Crystal  Symmetry  System  Method  Remark  Binding energy E<sub>b</sub> between the vacancy and the F interstitial (zero-point vibrations omitted, positive if binding is favourable) [eV]  Binding energy E<sub>b</sub> between the vacancy and the F interstitial (zero-point vibrations included, positive if binding is favourable) [eV]
MoC  P-6m2, hexagonal  one F atom captured by the C monovacancy, F coordination: 6 Mo + 8 C  DFT-r2SCAN  not checked against measurements  4.81  4.86